DFT results

formula, symmetry, functional, cell volume per atom [Å³ per atom]
Ba-Ru-Zn-In compound BaRuZn2In, P4/mmm, r²SCAN, 24.9
Pd-Al compound Pd8Al21, I4_1/a, r²SCAN, 15.5
Pd-Au-Ga compound Pd2AuGa, Fmmm, r²SCAN, 15.3
U3Rh3Sb4 (uranium rhodium antimonide), I-43d, r²SCAN, 22.6
CrFe3Rh4, P4/mmm, r²SCAN, 13.6
Na3TlNp2Te6, C2/m, r2SCAN+rVV10, 32.6
Cs2RbZrOF5, I4mm, r²SCAN, 21.4
Mn-Ir compound Mn3Ir, P4/mmm, r²SCAN, 13.9
Gd4Ni6Al23, C2/m, r²SCAN, 16.3
Ti-Fe-Zn compound Ti3Fe2Zn3, P-62m, r²SCAN, 14.6
Cu2MnGeTe2S2, Fmm2, r²SCAN, 23.0
Hf-Pd-Zn compound HfPdZn4, P6/mmm, r²SCAN, 15.2
La2Ge2Te, R-3m, r2SCAN+rVV10, 27.9
Cs6OS2, P2_1/c, r2SCAN+rVV10, 36.3
La2NbRh4As3, P-4m2, r²SCAN, 18.8
V3Al, Fm-3m, r²SCAN, 14.2